Calculated properties

orthorhombic VMoN2 (Pmm2) was studied in MACE-MPA-0 (machine-learned potential), where its bulk modulus K equals 338 GPa.